compound; space group; functional; remark; result; experimental value
In2Ga5Sb4As3; Cm, #8; r2SCAN meta-GGA; -; "mass density 5.508 g/cm³; average nearest-neighbor distance ⟨dNN⟩ 2.560 angstrom; unit cell dimension a 18.66 angstrom; cell length b 4.285 angstrom; c-axis lattice parameter 10.50 angstrom; interaxial angle β in the conventional cell 112.1 °"; -
La2LuNi2; Cmmm; r2SCAN meta-GGA; -; "mass density 7.819 g/cm³; average nearest-neighbor distance ⟨dNN⟩ 2.755 angstrom; unit cell dimension a 4.387 angstrom; cell length b 13.95 angstrom; c-axis lattice parameter 3.957 angstrom; mean distance d_avg of the 2 nearest atoms from the Lu site 2.820 angstrom"; -
VRuSi; I4mm, #107; r2SCAN meta-GGA; -; "mass density 7.871 g/cm³; average nearest-neighbor distance ⟨dNN⟩ 2.503 angstrom; unit cell dimension a 2.876 angstrom; c-axis lattice parameter 9.184 angstrom; mean distance d_avg of the 14 nearest atoms from the V site 2.727 angstrom"; -
TiVO3; R3c, #161; r2SCAN meta-GGA; not the ground state; "mass density 4.717 g/cm³; average nearest-neighbor distance ⟨dNN⟩ 1.938 angstrom; unit cell dimension a 5.037 angstrom; c-axis lattice parameter 14.12 angstrom; mean bond length at the V site for 6-fold coordination 2.066 angstrom; mean bond length at the Ti site for 6-fold coordination 2.020 angstrom"; -
ordered NaInS1.5Te0.5; C2, #5; DFT (PBEsol); -; "mass density 3.653 g/cm³; average nearest-neighbor distance ⟨dNN⟩ 2.573 angstrom; unit cell dimension a 12.00 angstrom; cell length b 6.557 angstrom; c-axis lattice parameter 6.769 angstrom; interaxial angle β in the conventional cell 121.5 °"; -
NaAlH4; Cmcm, #63; r2SCAN meta-GGA; -; "mass density 1.141 g/cm³; average nearest-neighbor distance ⟨dNN⟩ 1.725 angstrom; unit cell dimension a 7.024 angstrom; cell length b 6.401 angstrom; c-axis lattice parameter 6.992 angstrom; mean distance d_avg of the 4 nearest atoms from the Al site 1.621 angstrom"; NaAlH4 (tetragonal, I41/a): density 1.28 g/cm³
Nb3VO10; P1, #1; DFT (PBEsol); -; "mass density 2.707 g/cm³; average nearest-neighbor distance ⟨dNN⟩ 1.751 angstrom; unit cell dimension a 5.588 angstrom; cell length b 5.590 angstrom; c-axis lattice parameter 9.615 angstrom; avg. NN distance (V) 1.703 angstrom"; -
ZnIn2Te4; I-4; DFT (PBEsol); -; "mass density 5.838 g/cm³; average nearest-neighbor distance ⟨dNN⟩ 2.694 angstrom; unit cell dimension a 6.102 angstrom; c-axis lattice parameter 12.31 angstrom; mean distance d_avg of the 4 nearest atoms from the Zn site 2.648 angstrom"; density 5.83 g/cm³ (defect chalcopyrite), a = 6.122, c = 12.24 Å (defect chalcopyrite, 298 K)
HfTi2S6; P-31m, #162; r²SCAN+D3(BJ); -; "mass density 4.266 g/cm³; average nearest-neighbor distance ⟨dNN⟩ 2.441 angstrom; unit cell dimension a 6.035 angstrom; c-axis lattice parameter 5.759 angstrom; mean distance d_avg of the 6 nearest atoms from the Ti site 2.431 angstrom"; -
TaSbV2O10; Amm2, #38; r2SCAN meta-GGA; -; "mass density 4.408 g/cm³; average nearest-neighbor distance ⟨dNN⟩ 1.779 angstrom; unit cell dimension a 6.835 angstrom; cell length b 6.874 angstrom; c-axis lattice parameter 9.052 angstrom; mean distance d_avg of the 5 nearest atoms from the Sb site 1.933 angstrom"; -
ordered InAs0.5Sb0.5; Pmn21, #31; r2SCAN meta-GGA; -; "mass density 5.575 g/cm³; average nearest-neighbor distance ⟨dNN⟩ 2.691 angstrom; unit cell dimension a 4.479 angstrom; cell length b 8.981 angstrom; c-axis lattice parameter 6.313 angstrom; mean distance d_avg of the 4 nearest atoms from the In site 2.745 angstrom"; -
ordered Rb0.5K0.5HCl2; I422, #97; r2SCAN meta-GGA; -; "mass density 2.231 g/cm³; average nearest-neighbor distance ⟨dNN⟩ 2.001 angstrom; unit cell dimension a 7.021 angstrom; c-axis lattice parameter 8.107 angstrom; mean bond length at the K site for 8-fold coordination 3.336 angstrom; mean bond length at the Rb site for 8-fold coordination 3.336 angstrom"; -
ordered YNi2SiAs0.5P0.5; Amm2, #38; r2SCAN meta-GGA; -; "mass density 6.459 g/cm³; average nearest-neighbor distance ⟨dNN⟩ 2.426 angstrom; unit cell dimension a 5.569 angstrom; cell length b 5.560 angstrom; c-axis lattice parameter 9.542 angstrom; mean bond length at the P site for 5-fold coordination 2.280 angstrom"; -
Cd3Al3SbAs2Se3; Cm; r2SCAN meta-GGA; -; "mass density 4.831 g/cm³; average nearest-neighbor distance ⟨dNN⟩ 2.505 angstrom; unit cell dimension a 7.265 angstrom; cell length b 12.59 angstrom; c-axis lattice parameter 7.371 angstrom; interaxial angle β in the conventional cell 109.1 °"; -
GeSn4C; Cm, #8; r2SCAN meta-GGA; -; "mass density 6.016 g/cm³; average nearest-neighbor distance ⟨dNN⟩ 2.306 angstrom; unit cell dimension a 13.77 angstrom; cell length b 4.132 angstrom; c-axis lattice parameter 5.988 angstrom; interaxial angle β in the conventional cell 115.0 °"; -
ZnFe7N2; I4/mmm, #139; r2SCAN meta-GGA; doubtful: two programs disagree under PBEsol; "mass density 7.224 g/cm³; unit cell dimension a 5.296 angstrom; mean distance d_avg of the 2 nearest atoms from the Zn site 2.107 angstrom"; -